DFT results

We ran DFT-r2SCAN on Y₂Ag₆Al (P-3m1, No. 164) and found that its free-carrier plasma frequency is 4.39 eV, its Fermi-surface rms average of v_F is 6.11 ×10⁵ m/s, its ρλ is 17.4 ×10⁻¹⁶ Ω m², its lowest free-carrier plasma energy is 4.00 eV, its Drude plasma energy (maximum over directions) is 5.08 eV and its product of resistivity and electron mean free path along the most favourable axis is 14.0 ×10⁻¹⁶ Ω m².

We ran DFT-r2SCAN on LaRh2Zn4 (P42/mnm) and found that its free-carrier plasma frequency is 4.69 eV, its Fermi-surface rms average of v_F is 6.45 ×10⁵ m/s, its ρλ is 15.1 ×10⁻¹⁶ Ω m², its lowest free-carrier plasma energy is 4.22 eV, its Drude plasma energy (maximum over directions) is 5.52 eV and its product of resistivity and electron mean free path along the most favourable axis is 11.2 ×10⁻¹⁶ Ω m².